Computed values

## Zr2IrCu (P21/m)
DFT-r2SCAN results
CIE 1976 lightness: 76
a* (CIELAB colour): 1
CIE b*: 3
C* value in CIELAB color space: 3

## CO₅Ti₄ (C2/m)
r²SCAN+U results
CIE 1976 lightness: 47
a* (CIELAB colour): 10
CIE b*: -2
C* value in CIELAB color space: 10

## Ti4V2Si3C3 (C2/c)
DFT-r2SCAN results
CIE 1976 lightness: 73
a* (CIELAB colour): 0.00
CIE b*: 0.00
C* value in CIELAB color space: 0.00

## CdCuSm (P6̄2m)
DFT-r2SCAN results
CIE 1976 lightness: 80
a* (CIELAB colour): -5
CIE b*: 3
C* value in CIELAB color space: 6

## SrCu3Zn2 (Cmcm)
DFT-r2SCAN results
CIE 1976 lightness: 87
a* (CIELAB colour): 2
CIE b*: 6
C* value in CIELAB color space: 6

## Al₂FeMn (Pmmm)
DFT-r2SCAN results
CIE 1976 lightness: 75
a* (CIELAB colour): 1
CIE b*: -1
C* value in CIELAB color space: 2

## PtRh₃Sb₄Sr₂ (P4̄m2)
DFT-r2SCAN results
CIE 1976 lightness: 73
a* (CIELAB colour): 0.00
CIE b*: 11
C* value in CIELAB color space: 11

## LaNiSi (P6̄m2)
DFT-r2SCAN results
CIE 1976 lightness: 74
a* (CIELAB colour): -2
CIE b*: 7
C* value in CIELAB color space: 7

## NbNi2Zn (P4/mmm)
DFT-r2SCAN results
CIE 1976 lightness: 81
a* (CIELAB colour): 0.00
CIE b*: 14
C* value in CIELAB color space: 14

## Ga₂MgYZn₂ (P3̄m1)
DFT-r2SCAN results
CIE 1976 lightness: 80
a* (CIELAB colour): -2
CIE b*: -4
C* value in CIELAB color space: 4

## Mn₄Zn₅ (I4/mmm)
DFT-r2SCAN results
CIE 1976 lightness: 77
a* (CIELAB colour): 2
CIE b*: -1
C* value in CIELAB color space: 2

## Au3SbTe (R3m)
r²SCAN+rVV10 results
CIE 1976 lightness: 74
a* (CIELAB colour): -1
CIE b*: 5
C* value in CIELAB color space: 5